First-principles data

Crystal  Space group  Case  Theory  Remark  Result
TiB  I41/amd  -  rSCAN  -  density of states within about 0.2 eV of the Fermi energy 0.490 states/eV per atom
Ti2AgZnGa2  P-6m2  at 12 GPa  OFR2  -  density of states within about 0.2 eV of the Fermi energy 0.580 states/eV per atom
ScZrRuPt  F-43m  -1% biaxial strain in the (001) plane  DFT-HSE06  -  density of states within about 0.2 eV of the Fermi energy 0.553 states/eV per atom; average electron speed at the Fermi level 5.092 10⁵ m/s; energy relative to the unstrained structure -5.232 meV atom⁻¹; avg. in-plane stress (+ = tension) 3.539 GPa
delta-Pd2Al3  P-3m1  at 3 GPa  DFT-r2SCAN  -  density of states within about 0.2 eV of the Fermi energy 0.211 states/eV per atom
Zn3Cu2  P-3m1  in the unit cell of Cu2Al3  DFT-HSE06  -  density of states within about 0.2 eV of the Fermi energy 0.314 states/eV per atom
SnPtZr  P-62m  -  HSEsol  doubtful: the average over energy may be far from the value at the Fermi level itself, and can even change the other way  density of states within about 0.2 eV of the Fermi energy 0.428 states/eV per atom
YZn3Ru2  Cmmm  -  EV93  -  density of states within about 0.2 eV of the Fermi energy 0.694 states/eV per atom
InGa3PBi3  Pmm2  -  DFT (LDA)  -  density of states within about 0.2 eV of the Fermi energy 0.146 states/eV per atom